According to DFT-r2SCAN, CeIr2Si2 (space group I4/mmm) has a per-atom electron population of the occupied Si(3p) states of 2.7 and a DOS-weighted average of E − EF over occupied Si 3p states of -4.46 eV. At the DFT-r2SCAN level, Ce4O4S3 (space group Pbam) shows a per-atom electron population of the occupied Ce(5d) states of 1.4, a DOS-weighted average of E − EF over occupied Ce 5d states of -4.19 eV, a per-atom electron population of the occupied Ce(4f) states of 1.0, a DOS-weighted average of E − EF over occupied Ce 4f states of -1.52 eV, a per-atom electron population of the occupied O(2p) states of 4.6 and a DOS-weighted average of E − EF over occupied O 2p states of -4.13 eV. According to r²SCAN+rVV10, BiScSe2 (space group No. 166) has a per-atom electron population of the occupied Bi(6s) states of 2.0, a DOS-weighted average of E − EF over occupied Bi 6s states of -10.81 eV, a per-atom electron population of the occupied Bi(6p) states of 2.7, a DOS-weighted average of E − EF over occupied Bi 6p states of -2.66 eV, a per-atom electron population of the occupied Sc(3d) states of 1.7 and a per-atom electron population of the occupied Se(4p) states of 4.7. According to r²SCAN+rVV10, Ag3Bi3Se8Zr (space group No. 166) has a per-atom electron population of the occupied Se(4p) states of 4.7 and a mean energy of the filled selenium 4p states measured from the valence band edge of -3.02 eV. At the DFT-r2SCAN level, Fe4Ir7Ni (space group No. 164) shows a per-atom electron population of the occupied Fe(3d) states of 6.6, a DOS-weighted average of E − EF over occupied Fe 3d states of -3.18 eV, a per-atom electron population of the occupied Ni(3d) states of 8.7, a DOS-weighted average of E − EF over occupied Ni 3d states of -2.15 eV, a per-atom electron population of the occupied Ir(5d) states of 8.0 and a DOS-weighted average of E − EF over occupied Ir 5d states of -3.62 eV. According to DFT-r2SCAN, Cl2Eu2O3Si (space group No. 87) has a per-atom electron population of the occupied O(2p) states of 4.7, a mean energy of the filled oxygen 2p states measured from the valence band edge of -6.58 eV, a per-atom electron population of the occupied Cl(3p) states of 5.4 and a mean energy of the filled chlorine 3p states measured from the valence band edge of -5.69 eV. According to DFT-r2SCAN, MgGa6Al2 (space group C2/c) has a per-atom electron population of the occupied Ga(4s) states of 1.1, a DOS-weighted average of E − EF over occupied Ga 4s states of -6.19 eV, a per-atom electron population of the occupied Ga(4p) states of 2.2, a DOS-weighted average of E − EF over occupied Ga 4p states of -3.81 eV, a per-atom electron population of the occupied Al(3p) states of 1.9 and a DOS-weighted average of E − EF over occupied Al 3p states of -4.61 eV. At the DFT-r2SCAN level, PtSiY2 (space group No. 38) shows a per-atom electron population of the occupied Y(4d) states of 2.0, a DOS-weighted average of E − EF over occupied Y 4d states of -2.21 eV, a per-atom electron population of the occupied Pt(5d) states of 9.0, a DOS-weighted average of E − EF over occupied Pt 5d states of -3.52 eV, a per-atom electron population of the occupied Si(3p) states of 3.2 and a DOS-weighted average of E − EF over occupied Si 3p states of -2.26 eV.